When Al1 P2 Sc1 (P3m1) (keeping the GaAlP₂ lattice) is calculated with rev-vdW-DF2, the orientationally averaged effective hole mass (harmonic average) is 1.978 m₀.
When Al3 In1 N4 (I4/mmm) (+2.4% strain along [001], no Poisson relaxation) is calculated with LDA (remark: doubtful), the orientationally averaged effective hole mass (harmonic average) is 0.457 m₀.
We ran AM05 on Al1 N2 Sc1 (R3̄m) (uniaxial strain ∥ [112̄0]: +1%) and found that its orientationally averaged effective hole mass (harmonic average) is 0.476 m₀, its elastic strain energy is 1.206 meV per atom and its uniaxial stress (+ tensile, − compressive) is 4.020 GPa.
When Ge1 O6 Pb2 (C2) is calculated with PBEsol (remark: doubtful: the gap is so narrow that the bands may be inverted), the orientationally averaged effective hole mass (harmonic average) is 2.498 m₀.
We ran PBE on Pd1 Pt1 S2 Se2 (P2₁/c) (biaxially strained by +0.8% in the (001) plane) (remark: doubtful: it relaxed to a cell whose proportions differ from the given one's by over 8%) and found that its orientationally averaged effective hole mass (harmonic average) is 1.216 m₀, its elastic strain energy is 0.853 meV per atom and its average in-plane stress (tensile positive) is 0.711 GPa.
When Ba1 Br2 F2 Sr1 (R3̄m) (keeping the BaSrF₂Cl₂ lattice) is calculated with vdW-DF-C09 (remark: doubtful), the orientationally averaged effective hole mass (harmonic average) is 2.721 m₀.
When Ge1 S2 (Ibam) (biaxially strained by +2.4% in the (001) plane) is calculated with SCAN, the orientationally averaged effective hole mass (harmonic average) is 2.097 m₀.
When InAl3O6 (R3) is calculated with LDA, the orientationally averaged effective hole mass (harmonic average) is 2.147 m₀.
We ran AM05 on moissanite-6H (SiC) (uniaxial strain ∥ [112̄0]: +1%) and found that its orientationally averaged effective hole mass (harmonic average) is 0.618 m₀. As measured, SiC (6H, P63mc) has a hole mass of 1 m_e (p-type, Hall measurements).
We ran PBEsol on C2 Si1 Zr1 (R3m) and found that its orientationally averaged effective hole mass (harmonic average) is 0.790 m₀.
We ran WC on Al3 As2 P1 (I4̄m2) and found that its orientationally averaged effective hole mass (harmonic average) is 0.261 m₀.
When Lu1 Nb1 O4 (Cmmm) (at a pressure of 1.5 GPa) is calculated with PBE, the orientationally averaged effective hole mass (harmonic average) is 3.436 m₀.
When HfZr3S8 (P-42m) is calculated with PBEsol (remark: doubtful), the orientationally averaged effective hole mass (harmonic average) is 0.679 m₀.
When Al1 In1 N2 (R3m) (keeping the InGaN₂ lattice) is calculated with PBE, the orientationally averaged effective hole mass (harmonic average) is 0.242 m₀.
When Cd3 Ga2 O8 Sn1 (Cm) (biaxially strained by +1.2% in the (001) plane) is calculated with PBE+D3(BJ) (remark: doubtful), the orientationally averaged effective hole mass (harmonic average) is 2.004 m₀.
We ran WC on beta-Ge₃N₄ (biaxially strained by +2.4% in the (0001) plane) (remark: doubtful) and found that its orientationally averaged effective hole mass (harmonic average) is 2.631 m₀.